Simulation summary

* V$_{2}$RuNi$_{3}$ (P4/mmm, no. 123): DFT-PBEsol density 9.017 g/cm³, mean distance to the nearest neighbour 2.510 Å, lattice constant a 2.510 Å, lattice constant c 11.07 Å, mean distance from the Ru site to its 12 nearest neighbours 2.560 Å
* Mg$_{2}$Al$_{2}$Se$_{5}$ (P-3m1, no. 164), at 2 gigapascals: DFT (LDA) hole mass (harmonic mean over directions) 0.575 m_e
* Ru3Ge (Pm-3m): MS-B86bl density of states within about 0.2 eV of the Fermi level 1.308 states/eV per atom, mean Fermi velocity 2.761 10⁵ m/s, spin polarisation near the Fermi level -3.16 %, largest spin moment on one atom 0.613 μB
* Pd6Cu (R-3): DFT-r2SCAN volume 14.5 Å³ per atom
* carbon dioxide (CO$_{2}$) (P4$_{2}$/mnm, no. 136): r2SCAN+rVV10 (remark: doubtful) lattice constant a 4.194 Å
* dichromium carbide (Cr$_{2}$C) (Fddd, no. 70), -1.5% (001) biaxial strain: DFT-PBEsol density of states within about 0.4 eV of the Fermi level 0.755 states/eV per atom, energy relative to the unstrained cell 8.918 meV/atom, mean in-plane stress, positive in tension -10.53 GPa
* Cu3In2 (C2/m): PET-OMAD-S (machine-learned potential) bulk modulus 97 GPa
* C$_{4}$F$_{6}$ (R-3m, no. 166): DFT-r2SCAN calculated band gap 6.58 eV